Computed values

## CsGaC9Te2 (#69)
LDA results
formation energy: -0.2 eV per atom

## CuPt2O3 (Cccm)
r²SCAN results
formation energy: -0.6 eV per atom

## titanium vanadium oxide (Ti3VO4) (#223)
r²SCAN results
formation energy: -2.6 eV per atom

## Ca3C16IBr (#160)
r2SCAN+rVV10 results
formation energy: -0.3 eV per atom

## magnesium zinc technetium telluride (Mg12Zn3TcTe16) (#217)
r2SCAN+rVV10 results
formation energy: -0.8 eV per atom

## sodium copper niobium oxide (Na3CuNb4O12) (#2)
r²SCAN results
formation energy: -2.6 eV per atom

## lithium bismuth tantalum oxide (Li2BiTaO6) (#13)
r2SCAN+rVV10 results
formation energy: -2.2 eV per atom

## TiGe2O4 (P42/mbc)
r²SCAN results
formation energy: -2.1 eV per atom

## nickel iridium silicide (NiIrSi2) (#31)
r2SCAN+rVV10 results
formation energy: -0.6 eV per atom

## FeCo3B4 (Pm)
r²SCAN results
formation energy: -0.3 eV per atom

## AgHf4C2S4 (#10)
r²SCAN results
formation energy: -1.3 eV per atom

## ordered BeTe0.25Se0.75 (#156)
r2SCAN+rVV10 results
formation energy: -0.8 eV per atom

## CsTa14W20Sb4 (P4/mmm)
r²SCAN results
formation energy: -0.1 eV per atom

## lithium lutetium magnesium nitride (LiLuMgN2) (#156)
r²SCAN results
formation energy: -1.3 eV per atom

## Sc5SiSe4 (#87)
r2SCAN+rVV10 results
formation energy: -1.7 eV per atom

## Ta-Ir-Al compound Ta2IrAl3 (#194)
r²SCAN results
formation energy: -0.7 eV per atom

## barium nickel germanide (Ba2NiGe2) (#65)
r²SCAN results
formation energy: -0.6 eV per atom

## Y2NiHfO6 (P21/c)
r2SCAN+U results
formation energy: -3.4 eV per atom

## zinc beryllium selenide (ZnBe3Se4) (#31)
r2SCAN+rVV10 results
formation energy: -0.9 eV per atom

## Ba2CuTeO6 (I4/mmm)
HSE results
formation energy: -1.8 eV per atom

## Cu15Si8O24I (#1)
B3LYP results
formation energy: -1.7 eV per atom

## Cs2HfSBr4 (#123)
r2SCAN+rVV10 results
formation energy: -1.9 eV per atom

## nickel zinc phosphide (Ni7ZnP2) (#139)
r²SCAN results
formation energy: -0.4 eV per atom

## rutile MgF2 (#136)
r²SCAN results
formation energy: -3.8 eV per atom
lab value: formation enthalpy -1123.4 kJ/mol (298 K)